InAl3As3Sb [Cm]; DFT-PBEsol; average distance from Al to its 4 nearest neighbors: 2.525 Å
AlInPAs [I212121]; DFT-PBE; average distance from Al to its 4 nearest neighbors: 2.436 Å
AlGaO<sub>3</sub> [Cm, #8]; DFT-PBEsol; average distance from Al to its 4 nearest neighbors: 1.847 Å
In₃GaScAlN₆ [Cm]; DFT-r2SCAN; average distance from Al to its 4 nearest neighbors: 1.940 Å; average distance from Sc to its 4 nearest neighbors: 2.082 Å
Al<sub>2</sub>InN<sub>3</sub> [Cm, #8]; DFT-PBE; average distance from Al to its 4 nearest neighbors: 1.935 Å
AlGa<sub>4</sub>N<sub>6</sub>Sc [Cm, #8]; DFT-PBE; average distance from Al to its 4 nearest neighbors: 1.923 Å; average distance from Sc to its 4 nearest neighbors: 2.068 Å
ordered AlP<sub>0.25</sub>As<sub>0.75</sub> [Pm, #6]; DFT-PBEsol; average distance from Al to its 4 nearest neighbors: 2.435 Å
ordered Al<sub>0.5</sub>In<sub>0.25</sub>Ga<sub>0.25</sub>Te [I222, #23]; DFT-PBEsol; average distance from Al to its 4 nearest neighbors: 3.002 Å